Computed values

At the optB88-vdW//rev-vdW-DF2 level, the dissociation of adsorbed NiCl2 into adsorbed NiCl and Cl on Ni/Si-terminated NiSi(010) (b < a < c setting) (remark: the same calculation in rev-vdW-DF2 missed its lab check; the saddle has no imaginary mode on a rigid slab; it probably has a faster way to split; the top lies below the separated reactants or products) shows an activation barrier relative to the adsorbed reactant of -0.01 eV and an apparent activation energy relative to the gas-phase reactant of -3.72 eV. According to RPBE//rev-vdW-DF2, the reaction Al(iPr-amd)(C2H5)2* → Al(iPr-amd)(C2H5)* + C2H5* on Al-terminated NiAl(100) (iPr-amd: N,N'-diisopropylacetamidinate) (remark: a bond is so stretched that an adsorbate may be little more than its pieces; the reactant is unbound in this method, so this means little) has an activation barrier relative to the adsorbed reactant of 0.27 eV. According to RPBE//rev-vdW-DF2, the reaction Rh(MeCp)(chd)* → Rh(chd)* + (MeCp)* on Rh(111) precovered with 7.6 CO per nm² (1.57 nm² cell, chd: 1,3-cyclohexadiene) (remark: the saddle is mainly another motion than the bond's breaking; the reactant is unbound in this method, so this means little) has an activation barrier relative to the adsorbed reactant of 0.51 eV. According to RPBE//rev-vdW-DF2, the formation of CH3* and OH* from CH3OH* on molybdenum (321) precovered with CH2CHCH2 at an areal density of 2.7 × 10¹⁴ cm⁻² (1.11 nm² cell) (remark: a structure isn't fully relaxed; the reactant is unbound in this method, so this means little) has an activation barrier relative to the adsorbed reactant of 0.78 eV. According to RPBE//rev-vdW-DF2, the elementary step CHCHCHCHCH* → CHCHCCHCH* + H* at the Co/Si-terminated (110) surface of CoSi2 has an activation barrier relative to the adsorbed reactant of 0.61 eV. According to optB88-vdW//rev-vdW-DF2, the reaction Ir(EtCp)(chd)* → Ir(cyclo[C(CHCH3)CHCHCHCH])(chd)* + H* on Ir(211) precovered with 7.7 O per nm² (1.82 nm² cell, chd: 1,3-cyclohexadiene) (remark: the same calculation in rev-vdW-DF2 missed its lab check on clean surfaces' barriers; an adsorbate's ring lies on the surface, and has nearly left its metal; DFT didn't follow the whole path) has an activation barrier relative to the adsorbed reactant of 0.80 eV. At the r2SCAN+rVV10//rev-vdW-DF2 level, the decomposition of surface-bound N2O to surface-bound NO and N on Ru(0001) with 5.9 coadsorbed Cl atoms per nm² (1.02 nm² cell) (remark: the same calculation in rev-vdW-DF2 missed its lab check on clean surfaces' barriers) shows an activation barrier relative to the adsorbed reactant of 0.22 eV, a reverse activation barrier from the separately adsorbed products of 2.23 eV, an apparent activation energy relative to the gas-phase reactant of -0.57 eV and a transition-state destabilisation relative to the clean surface, both energies referenced to the gas (positive = less stable) of 0.80 eV. According to rev-vdW-DF2, dissociation of adsorbed SiH2N(CH3)2 into adsorbed N(CH3)2 and SiH2 on the (110) surface of tetragonal MoSi2, Mo/Si-terminated (remark: this method missed its lab check) has an activation barrier relative to the adsorbed reactant of 0.58 eV. At the RPBE//rev-vdW-DF2 level, the reaction Mo((CH3)3CN)2(N(CH3)2)2* → Mo(CH3C(CH2)(CH3)N)((CH3)3CN)(N(CH3)2)2* + H* on Si-terminated Mo5Si3(110) (remark: the barrier may be too low, as DFT didn't follow the whole path; the reactant is unbound in this method, so this means little) shows an activation barrier relative to the adsorbed reactant of 1.46 eV. At the optB88-vdW//rev-vdW-DF2 level, the reaction Al(Cp)* → Al* + (Cp)* on Al/Cu-terminated θ-CuAl2(101) (remark: the same calculation in rev-vdW-DF2 missed its lab check) shows an activation barrier relative to the adsorbed reactant of 0.50 eV and an apparent activation energy relative to the gas-phase reactant of -1.07 eV. According to rev-vdW-DF2, the elementary step AlHF2* → AlHF* + F* at the Al/Ru-terminated (110) surface of RuAl (remark: this method missed its lab check; the top lies below the separated reactants or products) has an activation barrier relative to the adsorbed reactant of 0.49 eV and an apparent activation energy relative to the gas-phase reactant of -2.21 eV.